{"formula": "a-InGaZnO4 cooled at a rate of 3 × 10¹² K/s", "case": "O atom (bonded to 1 In, 1 Ga and 2 Zn; 3.57 Å from the defect) at an O vacancy (charge 0; the missing O was bonded to 1 In, 1 Ga and 2 Zn; nearest metals Zn at 1.4 Å, Zn at 1.7 Å, In at 2.3 Å, Ga at 2.7 Å and Ga at 3.1 Å)", "xc": "r²SCAN", "remark": "not checked against measurements; a learned potential made the glass; includes a lasting rearrangement of the glass; with the core hole its sign may differ", "initial-state O 1s binding-energy shift (relative to its element's mean in the defect-free film) [eV]": 0.41, "initial-state O 1s binding-energy shift (relative to the same atom without the defect) [eV]": 0.03}
{"formula": "3-layer-thick WSe2 nanosheet in AbA/BcB/CaC registry", "case": "stacking listed bottom to top, anions in uppercase, symmetric dual-gate doping, electronic temperature 300 K, fixed atomic positions", "xc": "r2SCAN+rVV10", "remark": "not checked against measurements", "share of the carriers on layer 1 from the bottom with 3×10¹³ holes per cm²": 0.21, "share of the carriers on layer 2 from the bottom with 3×10¹³ holes per cm²": 0.48, "share of the carriers on layer 3 from the bottom with 3×10¹³ holes per cm²": 0.31, "share of the carriers on layer 1 from the bottom with 1×10¹³ holes per cm²": 0.17, "share of the carriers on layer 2 from the bottom with 1×10¹³ holes per cm²": 0.55, "share of the carriers on layer 3 from the bottom with 1×10¹³ holes per cm²": 0.28}